Simulation summary

TaNSe (space group R-3m) was studied in rev-vdW-DF2, where its V/N equals 17 Å3/atom.